DFT results

Ta2PtNiCu2Al2 (space group P-4m2); PBEsol; lowest optical phonon frequency at Γ (imaginary shown as negative) 31.03 1/cm
zirconium hafnium tin telluride (ZrHfSnTe6) (space group No. 156); BEEF-vdW; lowest optical phonon frequency at Γ (imaginary shown as negative) 10.30 1/cm
SmTeF (space group P4/nmm); SevenNet-l3i5 (machine-learned potential); lowest optical phonon frequency at Γ (imaginary shown as negative) 65.09 1/cm
tantalum chromium carbide (Ta4CrC4) (space group No. 87); MACE-MPA-0 (machine-learned potential); lowest optical phonon frequency at Γ (imaginary shown as negative) 125.7 1/cm